First-principles data

r2SCAN+rVV10 predicts that a surface Ir atom (bonded to 9 Ir, and to C of the adsorbate; 1.2 Å below the adsorbate-free surface's top heavy atom) beside intact adsorbed HCHO on Ir(111), with a quarter layer of O in fcc hollows (2×2) (coverage 0.98 per nm²) (remark: at best metastable, as a reacted form is lower) has a shortest Ir–Ir bond of 2.70 angstrom, an upper end of the Ir–Ir bond-length range of 2.76 angstrom and an iridium–carbon bond distance to the adsorbate of 2.08 angstrom.